Formula & Symmetry & Case & Functional & Volume [Å³/atom] \\
\hline
In₂Ga₃As₅ & R3m & - & DFT (PBE) & 26.1 \\
Ag₂InSn & P3m1 & (0001) in-plane biaxial strain of +0.8% & PET-MAD-S 1.6 (machine-learned potential) & 21.9 \\